DFT results

Formula; Symmetry; Theory; Result
YZrAg6; Pmm2; DFT (r2SCAN); "absorptive part of the interband relative permittivity at 3 eV 9.1; absorptive part of the interband relative permittivity at 5 eV 8.2"
Fe5IrSi2 (iron iridium silicide); P-4m2, #115; DFT (r2SCAN); "μ_0M_s 1.46 T; spin polarization of the density of states at the Fermi level -26 %"
NbVGe4 (niobium vanadium germanide); C2/m, #12; DFT (r2SCAN); maximum ρλ over the transport axes 18.8 ×10⁻¹⁶ Ω m²
V2FePtN (vanadium iron platinum nitride); P4/mmm, #123; DFT (r2SCAN); V/N 12 A^3/atom
Ti2BC; Cmcm, #63; DFT (r2SCAN); "Ti 3d contribution to N(EF) in states per eV per Ti atom 0.58; B 2p contribution to N(EF) in states per eV per B atom 0.090; C 2p contribution to N(EF) in states per eV per C atom 0.13"
TiPo; P63/mmc, #194; DFT (r2SCAN); "⟨q_Bader⟩(Ti) 1.17 e; ⟨q_Bader⟩(Po) -1.17 e"
Na2BaPuBr8 (sodium barium plutonium bromide); P2/m, #10; r²SCAN+rVV10; formation energy from the elements -1.8 eV/atom
Na3LiBe2F8 (sodium lithium beryllium fluoride); P21/c, #14; DFT (r2SCAN); formation energy from the elements -3.3 eV/atom